CHOH on F-precovered Mo(110) (10.7 F/nm²), supercell area of 1.12 nm² | rev-vdW-DF2 (remark: the layer rearranges into a higher form than its reference, and a lower one may exist; the layer has a lower arrangement that the search missed) | minimum adsorbate–surface C–Mo distance: 2.13 Å | minimum adsorbate–surface O–Mo distance: 2.22 Å | d(C–H) in the adsorbate: 1.10 Å | d(C–O) in the adsorbate: 1.56 Å | d(O–H) in the adsorbate: 0.98 Å